amorphous HfO2 film surface with an areal OH density of 6.7/nm², reaction [C6H6N]* + HfCp(OMe)3 → OMe* + [C6H6N]Hf(C5H5)(OMe)2 (HfCp(OMe)3 = (cyclopentadienyl)trimethoxohafnium) at a full inhibitor layer of aniline (bound by aniline + OH* → C6H6N* + H2O; 4.2 per nm²), in-plane cell area 1.19 nm²; r²SCAN+rVV10 (remark: not checked against measurements; one patch of a glass that a learned potential made); energy of the transition state with respect to the separated reactants 0.88 eV; activation barrier relative to the adsorbed state 1.61 eV; reaction energy before product desorption, relative to the separated reactants -0.79 eV; overall reaction energy, separated reactants to separated products -0.05 eV